{"compound": "HfAu3NaTe4", "space_group": "P-43m, cubic", "system": "neutral V_Te defect, 36-atom cell, chemical potentials of the pure elements", "method": "r2SCAN", "remark": "doubtful: two programs disagree under PBEsol", "defect formation energy [eV]": 2.26}
{"compound": "Mg4Pd3Au", "space_group": "R-3m", "method": "EAM (force field)", "volume [Å³/atom]": 18.2}
{"compound": "Zn3HgCd3Te7", "space_group": "R3m, rhombohedral", "system": "Al_Zn defect (site 1 of 3), substitution level 1/9", "method": "PBEsol", "remark": "doubtful", "substitution energy [eV]": 0.76}
{"compound": "SnHf3S4Se4", "space_group": "P3m1, trigonal", "system": "Sb_S defect (site 2 of 4), substitution level 1/12", "method": "r2SCAN+D3(BJ)", "lattice constant a [Å]": 3.714, "lattice constant c [Å]": 23.96, "mean distance from the doped site to its 3 nearest neighbours [Å]": 2.883, "change in volume per atom [%]": -0.051}
{"compound": "ZrHf4Se8Te2", "system": "free-standing 2D crystal", "method": "MS1", "electron affinity [eV]": 4.92}
{"compound": "Pt3Ni5", "space_group": "P4/mmm", "system": "(110) surface, 7.5 Å film", "method": "PBEsol", "surface energy [J/m2]": 2.44}
{"compound": "ZrS2 (zirconium disulfide)", "space_group": "Fd-3m, cubic", "method": "HSE06", "computed band gap [eV]": 1.24, "experiment": "ZrS2 (P-3m1): band gap = 1.7 eV"}
{"compound": "InAl3Ge4O14", "space_group": "R-3m, rhombohedral", "method": "PBEsol", "energy of formation [eV/atom]": -2.01}